DFT results

S adsorbed on clean Rh(100), coverage 0.9 nm⁻², 1.15 nm^2 surface supercell by r²SCAN+rVV10 (remark: its electronic state is in doubt) → mean Bader charge of added S bonded to 4 Rh -0.37 e, average S–Rh bond length of added S bonded to 4 Rh 2.322 Å
polar orthorhombic (Pca21) ZrO₂ with La on 6.25% of the cation sites and compensating vacancies on 1.56% of the O sites, lattice-matched to the polar phase's (111) plane under -1% biaxial strain, own minimum-energy orientation, cation disorder from a single Zr₃₀La₂O₆₃ SQS by r²SCAN+rVV10 → effective coordination number of lanthanum 6.6, average bond distance of La to its bonded neighbors 2.389 Å, effective coordination number of zirconium 6.6, average bond distance of Zr to its bonded neighbors 2.138 Å, effective coordination number of oxygen 3.3, average bond distance of O to its bonded neighbors 2.143 Å
reaction Mo(N(CH3)2)4* → Mo(CH3NCH2)(N(CH3)2)3* + H* on Si-terminated tetragonal MoSi2(112) precovered with 4.8 H per nm², cell cross-section 1.65 nm^2 by rev-vdW-DF2 (remark: this method missed its lab check on clean surfaces' barriers; the surface itself rearranges; any barrier to entering the layer is left out) → energy of the activated complex relative to the reactant in the gas phase -2.24 eV
pristine Co(0001), C atom (in C11H10Co2O5; bonded to 2 C and 2 Co) of the adsorbed product of the step CCTBA → CO* + C11H10Co2O5* (CCTBA dissociates at its Co-C bond), areal coverage of 1.19 per square nanometer by PBEsol ΔSCF on r²SCAN+rVV10 geometries (remark: its lab check passed, but had no case like this; the product may have lower forms) → C 1s binding energy (referenced to the Fermi level, calibrated to one measured line) 283.85 eV
step CH₃CH(CH₃)OH* → CH₃CH(CH₂)OH* + H* on TMM-precovered Ru(0001) (2.9 TMM/nm²), 1.02 nm² cell, tmm: trimethylenemethane by optB88-vdW//rev-vdW-DF2 (remark: the same calculation in rev-vdW-DF2 missed its lab check on clean surfaces' barriers) → activation energy (Ea) relative to the adsorbed reactant state 1.48 eV, energy of the activated complex relative to the reactant in the gas phase 1.02 eV
TaSi₂ (space group P6₂22), In diffusion by exchange with a vacancy, occupying the Si lattice site, associated with a missing Si atom by RPBE on r²SCAN geometries (remark: the same calculation in r2SCAN missed its lab check) → Ea for diffusion at constant cv 0.67 eV
amorphous In-Ga-Zn-O (In:Ga:Zn = 3:1:1), O atom (bonded to 2 In and 1 Ga at 1.85 to 2.19 Å), defect-free quenched configuration #5 by LAK on r²SCAN geometries (remark: such values missed their lab check; a learned potential made the glass) → electric quadrupole coupling constant C_Q of the O-17 nucleus 4.77 MHz
aqueous conversion of [Ru(NO3)(OH)3(H2O)2] (octahedral, triplet, ligand bound by 1 O) to [Ru(NO3)(OH)3(H2O)2] (octahedral, singlet, ligand bound by 1 O), ligand, in any protonation state: nitrate by LC-ωPBE-D3(BJ)/SMD//B3LYP-D4 with no outer waters (remark: not checked against measurements) → standard ΔG at 25 °C 23.5 kJ/mol